Compound  Case  Theory  Remark  Result
CH3NHCH(a) → CH3NHC(a) + H(a) on CoAl(110)-Al/Co  -  r2SCAN+rVV10//rev-vdW-DF2  not checked against measurements; the slab's lower magnetic state isn't used  energy change of the surface reaction, each species adsorbed on its own -1.00 eV
amorphous In-Zn oxide (In:Zn = 5:1)  In atom (bonded to 5 O; 3.69 Å from the defect) at an O vacancy (charge +2; the missing O was bonded to 1 In and 2 Zn; nearest metals In at 2.4 Å, Zn at 2.4 Å, Zn at 2.7 Å, In at 3.6 Å and In at 3.7 Å)  DFT-r2SCAN  not checked against measurements; a learned potential made the glass; without the cell's charged background, about 0.2 eV higher per unit of positive charge; with the core hole its sign may differ  In 1s binding energy shift in the initial-state approximation, relative to the In mean in the pristine film -0.15 eV; In 1s BE shift (initial state only, same atom, defective minus pristine) 0.06 eV
Si2H6 adsorbed on Sc/Si-terminated ScSi(010) (axes c < a < b)  -  rev-vdW-DF2  -  shortest H–Sc bond length between adsorbate and surface 2.00 angstrom; shortest Si–Sc bond length between adsorbate and surface 2.75 angstrom; longest Si-H bond length in the adsorbate 1.72 angstrom; d(Si–Si) in the adsorbate 2.36 angstrom
α-cristobalite SiO2(101) with 4.9 Si-CH3 per nm²  surface C atom (bonded to 3 H, and to O of the adsorbate; 0.9 Å above the adsorbate-free surface's top heavy atom) beside reacted O2 (turned into CH3O2 (with CH3 from the slab, on Si)), coverage 0.61 per nm²  r2SCAN+rVV10  other products may be lower  length of the C–H bond 1.09 angstrom; d(C–O_ads) 1.41 angstrom